DFT results

gaseous PbH⁻, triplet, anion of: lead monohydride by ωB97X-D3(BJ) => Pb-H internuclear distance 1.878 Å